Calculated properties

SrPdSb (space group P-6m2), (11-20) surface, 9.1 Å film by HSE06 hybrid DFT -> computed energy gap 0.00 eV
InK2CsCl6 (space group R3, rhombohedral), neutral In vacancy (VIn), 40-site supercell by GGA-PBEsol -> total spin magnetic moment of the cell 3 μ_B, largest atomic spin magnetic moment 0.432 μ_B